| compound | system | method | remark | result |
|---|---|---|---|---|
| C₂H₅-precovered Ru(0001) (3.9 C₂H₅ per nm²) with adsorbed NH₂ | slab area 1.02 × 10⁻¹⁴ cm² per cell | rev-vdW-DF2 | this method missed its lab check on clean surfaces | formation energy (against NH3(g) and H2(g)) -0.51 eV; change in adsorption energy from the clean surface (positive if weaker) 0.23 eV |
| Pt(PF₃)₂/Pt(111) | - | r²SCAN+rVV10//rev-vdW-DF2 | the same calculation in rev-vdW-DF2 missed its lab check; some starts fell apart, so it may be short-lived | formation energy (against Pt(s), HF(g), PH3(g) and H2(g)) -6.10 eV |
| CCCHCHCO adsorbed on Rh(100) | - | rev-vdW-DF2 | this method missed its lab check | formation energy (against CH4(g), H2O(g) and H2(g)) 4.97 eV |
| H interstitial near the Al₂O₃/Al₀.₂₅Ga₀.₇₅N(0001) interface | at 5.1 Å from interface 1 into amorphous Al₂O₃ (Al₀.₂₅Ga₀.₇₅N (0001), Ga face, against Al₂O₃), q = +1: bonded to 1 O, q = -1: bonded to 2 Al, E_F at the VBM of Al₀.₂₅Ga₀.₇₅N, relative to the isolated H₂ molecule | HISS | one site in one model; the H stays a proton, with its electrons on the stack's own atoms; not checked against measurements | formation energy (charge 0) 2.31 eV |
| O interstitial in amorphous InGaZnO₄ (cooling rate 270 K/ps) | at a site where it rests at charge 0 as a peroxide ion, with O bonded to In at 2.15 Å, In at 2.21 Å, Zn at 2.36 Å, and O bonded to Zn at 1.99 Å, Zn at 2.12 Å, Fermi level at the conduction band minimum, against ½O2 | r2SCAN | a learned potential made the glass; not checked against measurements, and a related check on crystals missed; one site in one model | formation energy (charge 0) 0.50 eV; formation energy (charge -2) -0.98 eV |
| O_i near the a-Al₂O₃/a-InGaZn₄O₇ interface | 4.4 Å into the amorphous Al2O3 from interface 1, bonded to 3 Al at charge +2, bonded to 4 Al at charge -2, Fermi level at the VBM of amorphous InGaZn4O7, against O2 molecules | HISS | one site in one model; not checked against measurements | formation energy (charge -1) 3.80 eV; formation energy (charge -2) 4.88 eV |
| interstitial O in a non-crystalline In-Ga-Zn mixed oxide (In:Ga:Zn = 5:1:6 by moles of metal) | site adopting a peroxide structure at charge 0, where one O sits 1.97 and 1.99 Å from two Zn and the other 2.15 and 2.24 Å from two In, electron chemical potential at the CBM, energies relative to ½O₂ | HSE06 | a learned potential made the glass; not checked against measurements, and a related check on crystals missed; one site in one model; includes a lasting rearrangement of the glass | formation energy (charge -2) -0.33 eV |
| substitutional Mo on an Al site near the amorphous Al₂O₃/amorphous InGaZnO₄ interface | 0.6 Å into the amorphous Al2O3 from interface 2, at a site bonded to 4 O, Fermi level at the VBM of amorphous InGaZnO4, against bcc Mo and fcc Al | r2SCAN | one site in one model; includes a wider rearrangement of the stack; not converged with the cell's size; an unsure charge correction; not checked against measurements | formation energy (charge +3) -1.05 eV |
| substitutional fluorine impurity (F_O) in amorphous In-Ga-Zn-O of composition In:Ga:Zn = 1:1:2 | on O site, pre-defect bond distances 1.97 Å to Zn and 2.12/2.17/2.30 Å to In, E_C − E_F = 0, w.r.t. ½F₂ and ½O₂ | HISS | a learned potential made the glass; not checked against measurements; one site in one model | formation energy (charge +1) -0.19 eV |
| SiF on Si-terminated tetragonal WSi₂(112) with 12.9 preadsorbed O atoms per nm² | slab area 1.24 × 10⁻¹⁴ cm² per cell | r²SCAN+rVV10//rev-vdW-DF2 | the same calculation in rev-vdW-DF2 missed its lab check on clean surfaces; the surface itself rearranges; the layer rearranges into a higher form than its reference, and a lower one may exist; may include a further rebuilding of the surface | formation energy (against HF(g), SiH4(g) and H2(g)) -0.44 eV; change in adsorption energy from the clean surface (positive if weaker) 0.95 eV |
| CH adsorbed on Al-terminated D023-ZrAl3(110) | - | r²SCAN+rVV10//rev-vdW-DF2 | the same calculation in rev-vdW-DF2 missed its lab check | formation energy (against CH4(g) and H2(g)) 1.07 eV |
| Si-terminated hexagonal MoSi₂(101̄1) with adsorbed SiI₃ | - | RPBE//rev-vdW-DF2 | the same calculation in rev-vdW-DF2 missed its lab check; the surface itself rearranges; an adsorbate has partly split | formation energy (against HI(g), SiH4(g) and H2(g)) -1.87 eV |